Computed values

r2SCAN ΔSCF on r2SCAN+rVV10 geometries gives an Ir atom (bonded to 6 C, and to 3 Ir of the surface) of intact adsorbed (1,3-cyclohexadiene)(methylcyclopentadienyl)iridium on bare Ir(111) (coverage 0.98 per nm²) (remark: its lab check passed, but had no case like this; partly dissociated, with a bond stretched by over 18%; less sure for a transition metal in a compound) a core-level Ir 4f7/2 binding energy (from the Fermi level, calibrated to one measured line) of 61.25 eV, a core-level Ir 4f7/2 binding-energy shift (relative to the substrate's own line) of 0.44 eV, an initial-state part of the Ir 4f7/2 shift (relative to the substrate's own line) of -0.02 eV and a final-state (screening) part of the Ir 4f7/2 shift (relative to the substrate's own line) of 0.46 eV.